Calculated properties

[HSE06] ordered Hf0.5Zr1.5CAs in P3m1: DOS within ~0.2 eV of EF = 0.396 states/eV per atom
[r²SCANh] Al5ScN6 in P3m1, +3% biaxial strain in the (0001) plane, other dimensions held: calculated VBM–CBM gap = 4.1 eV